First-principles data

When a (100)-oriented surface of TiGeO₄ (Cmmm) is calculated with r²SCAN, the surface energy γ is 0.81 J/m².
We ran r²SCAN on GdMnNi₂Cu₂ (Cmmm) and found that its net magnetic moment μ is 0.55 μB/atom.
When ScMoBC (Cmcm) is calculated with r²SCAN, the logarithmic moment ω_log of the Eliashberg spectral function at the r2SCAN level is 32.2 meV and the twice the first moment of the Eliashberg function α²F(ω) in r2SCAN is 505 meV².
We ran HSE06 on CsGaSi₇Te₁₂ (R3) and found that its net magnetic moment μ is 0.00 μB/atom.
We ran r²SCAN on ordered W₀.₅Mo₀.₅I₂ (Cmc2₁) and found that its enthalpy of formation is -0.37 eV atom⁻¹.
When Y3BiAl2O9 (P21/c) is calculated with HSE06, the computed Eg is 4.37 eV.
We ran r²SCAN+rVV10 on Bi2SeS2 (R-3m) and found that its maximum over directions of the lattice thermal conductivity (LTC) at room temperature using r²SCAN with a dispersion correction is 3.1 W m-1 K-1.
When Ca₂Mo₃O₈ (P6₃mc) (temperature: 300, grain: 20) is calculated with Boltzmann equation in r²SCAN, the average κL at room temperature (BTE, r2SCAN) is 7.91 W m-1 K-1, the lowest directional κL at room temperature (r2SCAN, phonon BTE) is 7.58 W m-1 K-1, the lattice thermal conductivity anisotropy ratio κ_max/κ_min at room temperature (BTE, r2SCAN) is 1.07, the mean phonon Γ/ω at room temperature (r2SCAN BTE) is 1.24 %, the ratio of coherence conductivity κc to total lattice thermal conductivity κL at room temperature (BTE with the r2SCAN functional) is 5.39 % and the r2SCAN orientationally averaged lattice thermal conductivity κ_lat for 20 nm grains at room temperature is 3.1 W m-1 K-1.